Calculated properties

Task: estimate the SCAN+rVV10 result for ordered Hf0.5Zr0.5Mg5 (space group C2/m).
Answer: DOS near EF (about ±0.4 eV) 0.624 states/eV per atom and mixing enthalpy with respect to Cmmm HfMg5 and Cmmm ZrMg5 0.726 meV atom⁻¹

Q: What does r²SCAN give for BaLu2ZnSe5 (space group I4/mcm) (remark: doubtful)?
A: The electron effective mass is 0.39 mₑ.

Task: estimate the PBEsol+D3 result for InGa2AsSb2 (space group P3m1) ((10-10) biaxial strain, ε = -3%).
Answer: DOS near EF (about ±0.2 eV) 0.058 states/eV per atom

Task: estimate the HSE06+D3 result for Mg2Al2Te4Se (space group P-3m1) (under uniaxial strain of +1% in the [1-100] direction).
Answer: theoretical smallest valence-to-conduction band gap at the same k-point 1.690 eV

Q: What does GGA-PBEsol give for KNa2Sb (space group Fm-3m) (+0.8% biaxial strain in the (001) plane)?
A: The min. optical phonon freq. at Γ (imag. as negative) is 87.95 cm-1, the average lattice thermal conductivity at 300 K is 1.103 W m-1 K-1, the κL (⊥ c, 300 K) is 1.085 W m-1 K-1, the lattice thermal conductivity κL along c at 300 K is 1.138 W m-1 K-1 and the isotropic average of the lattice thermal conductivity tensor at 300 K in the absence of isotopic disorder is 1.104 W m-1 K-1.

Task: estimate the PET-OMAD-S (machine-learned potential) result for SrAuCuGe2 (space group I-4m2).
Answer: volume 19.5 A^3/atom

Q: What does DFT-LDA give for RbAu3Si (space group R3m) ((11-20) biaxial strain, ε = +1%)?
A: The elastic strain energy is -2.430 meV atom⁻¹ and the average in-plane stress (tensile positive) is -0.542 GPa.

Task: estimate the GGA-PBEsol result for K2CaZnF6 (space group Fm-3m).
Answer: volume 15.1 A^3/atom

Q: What does DFT-LDA give for Na2LiAg2AuC6 (space group C2)?
A: The enthalpy of formation is 0.63 eV/atom.

Q: What does r2SCAN+rVV10 give for Sr2RuRhSi2 (space group P-4m2)?
A: The theoretical band gap is 0.00 eV.

Task: estimate the WC result for YCo2Si2 (space group I4/mmm).
Answer: DOS near EF (about ±0.2 eV) 0.570 states/eV per atom

Q: What does RS-DDH+SOC give for GaAlN2 (space group R3m) (+1% biaxial strain in the (10-10) plane)?
A: The theoretical smallest valence-to-conduction band gap at the same k-point is 4.078 eV.

Task: estimate the MS-PBEl result for V2TiSiC4 (space group P3m1) (under uniaxial strain of +1.5% in the [0001] direction).
Answer: volume 11.8 A^3/atom

Q: What does EAM (force field) give for Ta5Pt (space group Cmmm) (remark: without LO-TO splitting)?
A: The highest Γ-point phonon frequency is 162 cm-1.

Q: What does GGA-PBEsol give for ordered K0.25Rb0.75ClF (space group Amm2) (remark: without LO-TO splitting)?
A: The highest Γ-point phonon frequency is 427 cm-1.

Task: estimate the r²SCAN result for Sr2Bi2O7 (space group Imma) (+1% biaxial strain in the (010) plane) (remark: without LO-TO splitting).
Answer: highest Γ-point phonon frequency 667 cm-1